* Gd3CuO6 [P-1, no. 2]: r²SCANh magnetic moment 0.00 μ_B/atom
* hexagonal ScRuSi: r2SCAN meta-GGA ρ_calc 6.28 g cm⁻³, decomposition energy (negative if stable) -89 meV atom⁻¹, cohesive energy Ec 5.97 eV/atom, DOS(EF) 0.21 per eV per atom